First-principles data

Task: estimate the PBEsol ΔSCF on r2SCAN+rVV10 geometries result for a surface Zn atom (bonded to 5 O; 1.3 Å below the adsorbate-free surface's top heavy atom) beside the adsorbed product of the step O-H* + O-GaMe2* → (O)2GaMe* + CH4 (earlier: GaMe3 binds at O-H and loses Me as CH4) on a-InGaZnO4 with OH coverage of 6.9 nm⁻² (adsorbed at an areal density of 0.86/nm²) (remark: its lab check passed, but had no case like this; one small patch, and a learned potential made the glass; the surface is metastable, as it has a lower form; its calibration, in a metal, may not carry over; the product may have lower forms).
Answer: Zn 2p3/2 BE (vs. E_vac of the adsorbate-free surface, one-point calibration to experiment) 1025.92 eV